When aqueous-phase [Fe(S2O3)(H2O)5]+ (octahedral, sextet, ligand bound by 1 S; ligand, in any protonation state: thiosulfate) is calculated with ωB97M-V/SMD//B3LYP-D4 with no outer waters, the Wiberg bond order from Fe to the ligand's S is 0.74, the lowest Wiberg bond order from Fe to water is 0.16 and the highest Wiberg bond order from Fe to water is 0.24. We ran scalar-relativistic r²SCAN on the neon–technetium neutral-atom pair in isolation (lowest electronic state found, spin-unrestricted) and found that its expectation value of S² (0.5 Å apart) is 3.76, its expectation value of S² (0.6 Å apart) is 0.87, its expectation value of S² (0.7 Å apart) is 0.82, its expectation value of S² (0.8 Å apart) is 0.78, its expectation value of S² (0.9 Å apart) is 0.75 and its expectation value of S² (1 Å apart) is 0.77. We ran r²SCAN+rVV10 on r²SCAN geometries on an extra Ca atom in OSG (SiCOH) with a CH3:Si ratio of 1:3 (charge 0, mean over cells' lowest sites) (remark: not checked against measurements; the glass is a bond-switching model) and found that its solution energy (against bulk Ca) is -0.51 eV and its solution energy (against a free Ca atom) is -2.74 eV. When the gas-phase dissociative ionization e⁻ + Ta(NtBu)Cl3 → Ta(NtBu)Cl2 + Cl⁺ + 2 e⁻ is calculated with B2GP-PLYP-D3(BJ)//ωB97X-D3(BJ) (remark: not checked against measurements), the thermochemical threshold energy at 0 K is 17.89 eV. When α-PbO2-structured TiO2 with 2 Ga_Ti and 2 Ta_Ti substitutions in 8 formula units (lowest arrangement found, stress-free, space group Cc) is calculated with r²SCAN+rVV10 (remark: not checked against measurements; the α-PbO2-type cell's phonons weren't tested), the shortest lattice constant is 4.568 Å, the middle lattice constant is 4.927 Å, the longest lattice constant is 5.531 Å, the volume per formula unit is 31.12 Å³ and the largest displacement from an ideal site is 0.08 Å. When the gas-phase reaction H2O → OH + H is calculated with PBE0-D3(BJ) (remark: not checked against measurements), the reaction enthalpy at 298 K is 479.1 kJ/mol and the reaction entropy at 298 K and 1 bar is 110 J/(mol K). We ran HSE06 on r²SCAN geometries on an O atom (bonded to 3 Ga at 1.84 to 1.95 Å) in reduced-density amorphous InGaZnO4 (ρ = 5.53 g cm⁻³) (defect-free, quenched sample 1) (remark: such values missed their lab check; a learned potential made the glass) and found that its quadrupole coupling C_Q of ¹⁷O is 6.29 MHz. When an In atom (bonded to 3 C, and to Al and 2 Ru of the surface) of intact adsorbed InMe3 on bare (110) face of RuAl (coverage 1.00 per nm²) is calculated with RPBE ΔSCF on r²SCAN+rVV10 geometries (remark: not checked against measurements; at best metastable, as a reacted form is lower), the core-level In 3d5/2 binding-energy shift (relative to In bonded to 3 C in gaseous InMe3, after adding the adsorbate-free surface's work function) is -2.18 eV. When wurtzite AlN doped with 25% B on the cation sites (stress-free, one quasi-random Al36B12N48 cell) is calculated with r²SCAN (remark: not checked against measurements), the lattice constant a is 2.976 Å and the lattice constant c is 4.807 Å. When the lithium–strontium neutral-atom pair in isolation (lowest electronic state found, relative to the separate atoms) is calculated with scalar-relativistic ωB97M-V (remark: not checked against measurements), the interaction energy (0.1 Å apart) is 7940.7 eV, the interaction energy (0.125 Å apart) is 5504.6 eV, the interaction energy (0.15 Å apart) is 3985.4 eV, the interaction energy (0.2 Å apart) is 2299.4 eV, the interaction energy (0.25 Å apart) is 1471.9 eV and the interaction energy (0.3 Å apart) is 1017.5 eV. When the reaction cyclo[CCH(O)CH2CH2CHCH]* → cyclo[CCH(O)CH2CHCHCH]* + H* on Ru(10-11) is calculated with harmonic transition-state theory on optB88-vdW//rev-vdW-DF2 (remark: the same calculation in rev-vdW-DF2 missed its lab check on barriers), the log10 of the forward rate constant in s⁻¹ (200 °C) is 10.4, the log10 of the forward rate constant in s⁻¹ (300 °C) is 10.9, the log10 of the forward rate constant in s⁻¹ (400 °C) is 11.3 and the log10 of the backward rate constant in s⁻¹ (300 °C, per site at unit coverages) is 6.5. When a Zn atom (bonded to 4 O; 3.16 Å from the defect) at interstitial H (charge +1; as a hydroxyl; nearest metals In at 2.6 Å, In at 2.6 Å, In at 2.7 Å, Ga at 2.8 Å and Ga at 2.9 Å) in amorphous In-Ga-Zn oxide (In:Ga:Zn = 3:1:2) is calculated with r²SCAN (remark: such values missed their lab check; a learned potential made the glass), the quadrupole coupling C_Q of ⁶⁷Zn is 27.0 MHz and the field-gradient asymmetry η is 0.65. When gaseous AlF3(SMe2) (name: (dimethyl sulfide)trifluoroaluminium) is calculated with ωB97M-V//ωB97X-D3(BJ) (remark: not checked against measurements; spin-contaminated), the anion vertical detachment energy (the anion is in loosely held pieces) is 4.63 eV. When platinum substituting for a single nickel atom 0.7 Å beneath the nickel-terminated (100) surface of delta-Ni2Si (axes b < a < c) is calculated with BEEF-vdW on rescaled rev-vdW-DF2 geometries (remark: the same calculation in rev-vdW-DF2 missed its lab check on pure metals; the clean slab may be magnetic), the substitution energy (Pt taken from solid Pt, Ni returned to ferromagnetic solid Ni) is -0.39 eV. We ran rev-vdW-DF2 on CN adsorbed on Si-terminated PtSi(011) (axes b < a < c) and found that its net Bader charge on the adsorbate is -0.84 e, its work function change on adsorption (one adsorbate per 1.58 nm²) is 0.51 eV and its highest harmonic wavenumber of the adsorbate is 2171 cm-1. When aqueous complex formation ([Fe(H2O)6]^2+ + H3SiO4^- = [Fe(H3SiO4)(H2O)5]^+ + H2O) (ligand, in any protonation state: silicate) is calculated with ωB97M-V/SMD//B3LYP-D4 with no outer waters (remark: this method missed its lab check; the method's mean absolute error on like measurements is 8.1 log units), the log10 of the binding constant at 25 °C is 10.6 and the standard Gibbs energy of reaction at 25 °C is -60.5 kJ/mol. When LaIrP (No. 109) (r2SCAN structure) is calculated with GGA-PBEsol, the mean Fermi velocity is 3.71 ×10⁵ m/s. When an interstitial H2O (molecular or as 2 OH) in a-In-Ga-Zn-O with In:Ga:Zn = 2:1:3 (at a site beside a void where it rests at charge 0 as two hydroxyls, with O bonded to Ga at 2.02 Å, In at 2.12 Å, and O bonded to Ga at 1.89 Å, Zn at 2.06 Å, In at 2.43 Å, Fermi level at the conduction band minimum, against water vapour) is calculated with r²SCAN (remark: a learned potential made the glass; not checked against measurements, and a related check on crystals missed; without dispersion; one site in one model), the formation energy (charge 0) is -1.07 eV. We ran HSE06 ΔSCF on r²SCAN+rVV10 geometries on a C atom (in CH3; bonded to 3 H, and to Si of the surface; one of 3 alike) of reacted AlMe3 (split into Al (on N) and 3 × CH3 (on Si)) on bare β-Si3N4(0001) (coverage 0.67 per nm²) (remark: not checked against measurements; the surface is metastable, as it has a lower form; other products may be lower) and found that its core-level C 1s binding-energy shift (relative to C bonded to 3 H and Al in gaseous AlMe3) is -0.04 eV. We ran ωB97X-D3(BJ) on gaseous LaCl3(NHMe2)⁻ (doublet, anion of: trichloro(dimethylamine)lanthanum) and found that its Hirshfeld spin population on the dimethylamine ligand is 0.05. When gaseous Mo(CO)3(NH3) (name: amminetricarbonylmolybdenum) is calculated with ωB97M-V//ωB97X-D3(BJ), the change in the cation's energy on relaxing from the neutral's geometry is -0.38 eV and the change in the anion's energy on relaxing from the neutral's geometry is -0.08 eV. We ran r²SCAN + SOC + Boltzmann transport with a constant relaxation time on YZnSn (P63/mmc) (r2SCAN structure) (remark: the same calculation in r2SCAN missed its lab check on Hall coefficients for a constant mean free path) and found that its ordinary weak-field Hall coefficient at 295 K (negative if electron-like) (field along a) is -9.03 ×10⁻¹⁰ m³/C, its ordinary weak-field Hall coefficient at 295 K (negative if electron-like) (field along c) is 10.4 ×10⁻¹⁰ m³/C and its ordinary weak-field Hall coefficient at 295 K (negative if electron-like) (averaged over directions) is -2.55 ×10⁻¹⁰ m³/C. We ran TASK on H interstitial defect in the vicinity of the nitrided SiO2/4H-SiC{0001} polar-face interface (2.1 Å into the 4H-SiC from interface 2, the C face, (000-1), of 4H-SiC against nitrided SiO2, bonded to 1 C at charge +1, bonded to 1 C at charge -1) (remark: one site in one model; shallow levels aren't counted) and found that its stable charge with the Fermi level at the VBM of 4H-SiC is 1 e and its stable charge with the Fermi level at the CBM of 4H-SiC is -1 e. We ran HSE on the self-trapped-hole peroxide state (q = +2) in a-In-Ga-Zn-O with In:Ga:Zn = 1:1:2 (on atoms within a few Å of an O site at the top of the valence band, originally bonded to Zn at 1.93 Å, Zn at 1.97 Å, Zn at 1.98 Å, Zn at 2.04 Å) (remark: a learned potential made the glass; not checked against measurements, and a related check on crystals missed; one site in one model) and found that its transition level below conduction band (+2/0) is 1.74 eV and its transition level above valence band (+2/0) is 0.82 eV.